Computed values

We ran r²SCAN, for the best-conducting or the mean polarisation on BaY2Bi4Te2 (P4mm) and found that its lowest plasmon energy for the electric field along the most conductive direction or averaged over directions is 13.59 eV.
When LiMgGa (P-62m) is calculated with r²SCAN, for the best-conducting or the mean polarisation, the lowest plasmon energy for the electric field along the most conductive direction or averaged over directions is 12.52 eV.
When HfZrSiBr2 (P3m1) is calculated with r²SCAN+rVV10, for the best-conducting or the mean polarisation, the lowest plasmon energy for the electric field along the most conductive direction or averaged over directions is 18.85 eV.
We ran PBEsol, for the best-conducting or the mean polarisation on Zn₅Li₄Si₃ (P6̄m2) (wavelength: 633, thickness: 10) and found that its lowest plasmon energy for the electric field along the most conductive direction or averaged over directions is 14.28 eV.
When MoSi (Pm3̄m) (wavelength: 633, thickness: 10) is calculated with PBEsol, for the best-conducting or the mean polarisation, the lowest plasmon energy for the electric field along the most conductive direction or averaged over directions is 2.93 eV.
When Zr4GeP3 (Pm-3m) is calculated with r²SCAN, for the best-conducting or the mean polarisation, the lowest plasmon energy for the electric field along the most conductive direction or averaged over directions is 18.63 eV.
When ordered Sr₀.₅Ca₃.₅Pd (Fm3̄m) is calculated with r²SCAN, for the best-conducting or the mean polarisation, the lowest plasmon energy for the electric field along the most conductive direction or averaged over directions is 4.57 eV.
When Hg₂RaLi₃ (P6/mmm) is calculated with r²SCAN, for the best-conducting or the mean polarisation, the lowest plasmon energy for the electric field along the most conductive direction or averaged over directions is 4.39 eV.